First-principles data

With r²SCAN, we obtain for a CdMg30O32Zn(001) slab [P4/mmm] (terminated by Mg8O7 over O and, on the other side, terminated by Mg7CdO8 over Mg8O7) a mean surface energy of 1.00 J/m², an empty surface states below conduction bottom of 1.26 eV and a mean tensile surface stress averaged over directions of 3.6 N/m.
With r2SCAN+rVV10, we obtain for an As2CdEu2(001) slab [Cmc21] (terminated by half a plane of Eu over Eu and As and, on the other side, terminated by half a plane of Eu over Cd) a mean surface energy of 0.88 J/m² and a mean tensile surface stress averaged over directions of 0.2 N/m.